First-principles data

BiMg2O6P [Pnma], for T = 300 K / r2SCAN / phonon frequency below which 50% of the heat is carried for a grain size of 100 nm: 97 cm-1 / phonon frequency below which 90% of the heat is carried for a grain size of 100 nm: 326 cm-1
GaI3 [P21/c] / r²SCAN+rVV10 / upper limit of the phonon spectrum: 275 cm-1 / zone-center wavenumber νLO of the highest longitudinal mode: 275 cm-1 / phonon band center: 98 cm-1 / equivalent Debye temperature for the first phonon frequency moment: 189 K / widest gap in the phonon density of states: 47 cm-1 / zero-point vibrational energy: 18.3 meV atom⁻¹
Gd5O10Se2Br3 [C2/m] / r²SCAN and HSE06 / electronic part of the relative permittivity (εel): 3.79 / ionic contribution to the dielectric constant: 14.6 / refractive index: 1.95 / refractive index anisotropy (Δn): 0.111 / below-gap reflectance: 0.103 / electronic polarisability: 39.9 Å³ per formula unit
vanadium pentoxide [C2/m], n-type conduction / HSE06+SOC / S (300 K, doping 1e+18 cm⁻³): -654 μV K⁻¹ / S (300 K, doping 1e+19 cm⁻³): -456 μV K⁻¹ / S (300 K, doping 1e+20 cm⁻³): -263 μV K⁻¹ / S (300 K, doping 1e+21 cm⁻³): -104 μV K⁻¹
K2GeAs2 [Ibam] / r²SCAN+rVV10 and r²SCAN / dimensionless Fröhlich coupling strength for electrons: 1.83 / conduction-band polaron binding energy: 38 meV / polaron effective mass m*p (electron): 1.6 m0 / Fröhlich electron-phonon coupling parameter for holes: 2.00 / hole polaron binding energy: 41 meV / polaron-renormalized hole effective mass: 1.7 m0
stannite Cu2ZnGeSe4 [I-42m], holes / r²SCAN+SOC (remark: The undoped crystal's own electrons and holes change the coefficient by 10 μV/K or more up to 10¹⁹ per cm³ at 300 K, up to 10²⁰ at 600 K and up to 10²⁰ at 900 K, and the second set's often at heavier doping and lower temperature too. Those values, of which some even have their sign reversed, hang on the gap, and on giving electrons and holes the same relaxation time. r2SCAN usually makes a gap too narrow. HSE06 gives these bands a gap of 0.73 eV) / S (600 K, doping 1e+18 cm⁻³): -78 μV K⁻¹ / S (600 K, doping 1e+19 cm⁻³): 86 μV K⁻¹ / S (600 K, doping 1e+20 cm⁻³): 241 μV K⁻¹ / S (600 K, doping 1e+21 cm⁻³): 111 μV K⁻¹
BaP2O6 [P212121], at 300 K / r2SCAN / lattice thermal conductivity along the a axis: 2.9 W/(m K) / b-direction phonon thermal conductivity kph: 1.1 W/(m K) / lattice thermal conductivity along the c axis: 1.1 W/(m K)
Bi2CaO6 [P-31m] / r2SCAN / wavenumber of the most intense Raman band: 578 cm-1 / percent area of the most intense Raman band: 85 / absolute Raman scattering efficiency of the strongest line: 1200 ×10⁻⁹ per cm per sr / total Raman scattering efficiency: 1400 ×10⁻⁹ per cm per sr / average electronic contribution to the dielectric constant: 4.28
HgGa4As4S [R3m], at 600 K / r2SCAN / median group velocity of heat-carrying phonons along the direction of highest thermal conductivity: 1.7 km/s / τ_median of heat carriers along the axis of largest κ: 5.4 ps
cadmium phosphite [R-3] / r2SCAN / r.m.s. amplitude of thermal vibration of O along the c-axis at T = 298 K: 0.113 Å / square root of the mean-square displacement (MSD) of O along an axis normal to c at 298 K: 0.114 Å
double perovskite NbTmBa2O6 / r2SCAN / average electronic contribution to the dielectric constant: 4.44
Ni2SrS4 [P21/m] / r²SCAN+SOC (remark: The undoped crystal's own electrons and holes change the coefficient by 10 μV/K or more up to 10¹⁹ per cm³ at 600 K and up to 10²⁰ at 900 K, and the second set's often at heavier doping and lower temperature too. Those values, of which some even have their sign reversed, hang on the gap, and on giving electrons and holes the same relaxation time. r2SCAN usually makes a gap too narrow) / undoped Seebeck coefficient at 600 K in the density-of-states scattering model: -598 μV K⁻¹ / undoped Seebeck coefficient at 900 K in the density-of-states scattering model: -402 μV K⁻¹